Calculated properties

Ag3Ru4Te8SBr [Pmn21] by r²SCAN+rVV10, with independent particles → film's extinction coefficient k at 365 nm 2.54, film's refractive index n at 365 nm 3.46
triclinic Bi8SiF6 [P1] by hybrid DFT (HSE06) → theoretical band gap 0.76 eV
C14 Laves phase ScTc2 [P63/mmc] by linear response in PBEsol → electron-phonon coupling λ 1.41
monoclinic Nb2Tc2C3(31-1) surface [C2/m] by DFT-PBEsol → work function 4.28 eV
monoclinic Zr2CoNiGeSb [P21/m] by DFT (r2SCAN) → volume 16.8 Å³ per atom
Sr2Th2As3P [R-3m] by r²SCAN+rVV10 → theoretical band gap 0.59 eV
orthorhombic lanthanum tritelluride [Cmcm] by r²SCAN+rVV10 → density 6.67 g/cm³, energy above competing phases -13 meV/atom, cohesive energy 4.16 eV/atom, states at Fermi level 0.20 per eV per atom [expt.: density 6.88 g/cm³ (orthorhombic (pseudotetragonal))]
tetragonal Be2Si3CN4 [P-4m2] by hybrid DFT (HSE06) → volume 8.6 Å³ per atom
orthorhombic WNiB2(210) surface [Pnma], nonmagnetic calculation by DFT (r2SCAN) → work function 4.85 eV
rhombohedral InGaF6 [R-3] by DFT (r2SCAN) → net moment 0.00 μB per atom
orthorhombic Ni3B2O6 [Pnnm], temperature: 300 by Boltzmann equation in PET-OMat, on a structure that the potential relaxed and DFT didn't → mean lattice thermal conductivity at 300 K by the Boltzmann equation in a learned potential 9.44 W/(m K), lattice thermal conductivity in its best direction at 300 K by the Boltzmann equation in a learned potential 10.08 W/(m K), lattice thermal conductivity in its worst direction at 300 K by the Boltzmann equation in a learned potential 9.09 W/(m K), ratio of the best direction's lattice thermal conductivity to the worst's at 300 K by the Boltzmann equation in a learned potential 1.11, mean lattice thermal conductivity with one isotope of each element at 300 K by the Boltzmann equation in a learned potential 9.66 W/(m K), mean width of the phonons, as a share of their frequency, at 300 K by the Boltzmann equation in a learned potential 1.47 %
orthorhombic Ga2Al5P5S3 [Pmc21] by an optimally tuned hybrid (PBE-based, with a spin-orbit correction) → theoretical excess of the least direct gap over the band gap, by the optimally tuned hybrid 0.26 eV
orthorhombic Fe3Co2NiSi2 [Amm2] by r²SCAN+DMFT at 600 K with a fixed double counting → resistivity's change with a tenth of the assumed scattering rate 19 %, paramagnet's electronic thermal conductivity at 600 K by DMFT 13.3 W/(m K)
cubic Ta6WMnFe8Sb8 [F-43m] by DFT (r2SCAN) → largest atomic moment 3.76 μB, magnetisation 0.09 T, size of the spin polarisation at Fermi level 100 %, lead of parallel spins over the best other order 5.2 meV per magnetic atom
Ga4SnSb2Se [I-42m] by r²SCAN+rVV10 → theoretical band gap 0.35 eV
rhombohedral Sc20Zr7N26 [R3m] by DFT (r2SCAN) → net moment 0.00 μB per atom